{"formula": "U4As3", "sg": "I-43d", "xc": "PBE", "energy of formation [eV/atom]": -0.55}